{"formula": "Cu2ZnSnSe2Te2", "sg": "No. 42", "case": "neutral Zn on the Cu site, 32-atom cell", "xc": "r²SCAN", "average outward movement of the atoms coordinating the defect site [angstrom]": 0.060, "largest displacement of a host atom [angstrom]": 0.081}
{"formula": "Sr3Al2Sn2", "sg": "No. 71", "xc": "r²SCAN", "average DOS within approximately ±0.2 eV of the Fermi level [states/eV per atom]": 0.273}
{"formula": "YbIn3", "case": "(111) film, about 8 Å thick", "xc": "MS-B86bl", "remark": "doubtful", "average DOS within approximately ±0.2 eV of the Fermi level [states/eV per atom]": 0.588}
{"formula": "Hf2Sn2S5Se3", "sg": "No. 6", "xc": "r²SCAN+D3(BJ)", "calculated maximum gap around the Fermi energy [eV]": 0.865, "calculated E_gap (HOMO-LUMO) [eV]": 0.865}
{"formula": "Zr4AlN2", "sg": "Cmcm", "xc": "PET-OMAD-S (machine-learned potential)", "E_form [eV/atom]": -1.3}
{"formula": "Cu3SbS4", "sg": "No. 31", "case": "substitutional Hf impurity at the Sb site, 1 in 4", "xc": "LDA", "remark": "doubtful: it includes the strain energy of another functional's geometry", "substitution energy E_sub [eV]": -3.8}
{"formula": "BaAu2AlSn", "sg": "Cmme", "case": "Ge substituting for Sn, 1 in 6", "xc": "r²SCAN", "substitution energy E_sub [eV]": 0.5}
{"formula": "Cs2KCrBr6(110) slab", "sg": "No. 225", "case": "15.7 Å film", "xc": "HSE12", "calculated electronic band gap [eV]": 3.1}
{"formula": "CrCoPt2", "sg": "P4/mmm", "case": "neutral Pt-on-Cr antisite, 32-atom cell", "xc": "r²SCAN", "average DOS within approximately ±0.4 eV of the Fermi level [states/eV per atom]": 0.888, "spin polarisation in the vicinity of the Fermi level [%]": 10.12, "net spin magnetization integrated over the cell [μ_B]": 38.41, "largest atomic spin magnetic moment [μ_B]": 3.185}
{"formula": "Ca7MgC16", "sg": "No. 69", "xc": "r²SCAN", "mean atomic volume [Å³/atom]": 17}
{"formula": "CaF2-type CoSi2", "case": "substitutional Ti impurity at the Co site, 1 in 8", "xc": "PET-OMat-S (machine-learned potential)", "substitution energy E_sub [eV]": 1.2}
{"formula": "Sc5Ir4In(110) slab", "sg": "No. 123", "case": "8.8 Å film", "xc": "LAK", "remark": "doubtful: it includes the strain energy of another functional's geometry", "specific surface energy [J m-2]": 1.7}